First-principles data

According to DFT-HSE06, Ag2ScY in P4/mmm (at the lattice parameters of YScCu2) has a theoretical E_gap of 0.00 eV.
According to DFT-PBEsol, CdAg2GeTe2Se2 in C2 has a cell volume per atom of 28.3 Å³ per atom.